First-principles data

a-Si42.86N57.14, osmium on the silicon site (Os_Si), averaged over sites | HSE06 hybrid DFT (remark: this method missed its lab check in oxides; a learned potential made the glass) | vertical charge transition level above the VBM, charge 0 to -1 3.19 eV | Ec − E_vert(0→-1) 1.02 eV | vertical charge transition level above the VBM, charge -1 to 0 1.38 eV | Ec − E_vert(-1→0) 2.83 eV | vertical charge transition level above the VBM, charge -2 to -1 2.04 eV | Ec − E_vert(-2→-1) 2.17 eV
Au(111)–NiSi(111) (MnP structure) interface | r2SCAN+rVV10 | Young–Dupré contact angle 0 deg